Calculated properties

compound, case, method, remark, quadrupole coupling C_Q of ⁶⁷Zn [MHz]
amorphous In-Zn-O with In:Zn = 1:5, "Zn atom (bonded to 4 O at 1.92 to 2.00 Å) (the higher in coupling of 2 such), undefected host, quenched structure no. 5", HSE06 on r2SCAN geometries, such values missed their lab check; a learned potential made the glass, 12.6